DFT results

According to r2SCAN, tetragonal Sn₃Pt₄ScLa₂ (P-4m2) has an Im ε_inter at ħω = 0.5 eV of 73, an Im ε_inter at ħω = 0.75 eV of 47, an Im ε_inter at ħω = 1 eV of 23, an Im ε_inter at ħω = 1.25 eV of 20, an Im ε_inter at ħω = 1.5 eV of 16 and an Im ε_inter at ħω = 2 eV of 13.